Simulation summary

With r2SCAN+rVV10, we obtain for Ca-substituted polar orthorhombic ZrO2 with Ca on 3.12% of cation sites and 1.56% of the O sites vacant to compensate it (lattice-matched to the polar phase's (001) plane under +3% biaxial strain, own minimum-energy orientation, cation disorder from a single Zr31CaO63 SQS) an ECN(Ca) of 5.9, a mean bond length of calcium atoms of 2.327 angstrom, an ECN(Zr) of 6.4, a mean bond length of zirconium atoms of 2.151 angstrom, an ECN(O) of 3.3 and a mean bond length of oxygen atoms of 2.153 angstrom.
With r2SCAN+rVV10, we obtain for Ca:HfO2 in the non-polar Pbcn phase, with Ca on 3.12% of cation sites and compensating V_O on 1.56% of O sites (lattice-matched to the polar phase's (001) plane under -3% biaxial strain, own minimum-energy orientation, cation disorder from a single Hf31CaO63 SQS) an ECN(Ca) of 5.0, a mean bond length of calcium atoms of 2.250 angstrom, an ECN(Hf) of 5.7, a mean bond length of hafnium atoms of 2.064 angstrom, an ECN(O) of 2.9 and a mean bond length of oxygen atoms of 2.067 angstrom.
Calculations on vacancy-compensated Ca-doped Hf0.5Zr0.5O2 (monoclinic, P21/c) with 3.12% Ca on cation sites and 1.56% vacancies on O sites (lattice-matched to the polar phase's (001) plane under 0% biaxial strain, own minimum-energy orientation, cation disorder from a single Zr16Hf15CaO63 SQS) with r2SCAN+rVV10 yield an ECN(Ca) of 5.9, a mean bond length of calcium atoms of 2.271 angstrom, an ECN(Hf) of 6.7, a mean bond length of hafnium atoms of 2.123 angstrom, an ECN(Zr) of 6.6 and a mean bond length of zirconium atoms of 2.137 angstrom.
With r2SCAN+rVV10, we obtain for Ca-substituted polar orthorhombic HfO2 with Ca on 9.38% of cation sites and 4.69% of the O sites vacant to compensate it (fully relaxed, single Hf29Ca3O61 SQS) (remark: the polar phase is strongly distorted; a more distorted form of the stress-free polar phase is lower) an ECN(Ca) of 6.6, a mean bond length of calcium atoms of 2.339 angstrom, an ECN(Hf) of 6.5, a mean bond length of hafnium atoms of 2.123 angstrom, an ECN(O) of 3.4 and a mean bond length of oxygen atoms of 2.133 angstrom.